DFT results

silicon, In–C defect pair ($\mathrm{In_{Si}}$–$\mathrm{C_{i}}$), charge -1, Cs symmetry, local vibrational mode: the highest of 3
functional: DFT-r2SCAN
vibrational frequency in the harmonic approximation: 1103 cm⁻¹
harmonic frequency calculated in the 64-atom host supercell with one k-point: 1114 cm⁻¹
ω$_{harm}$ (¹²C → ¹³C at the defect's C): 1067 cm⁻¹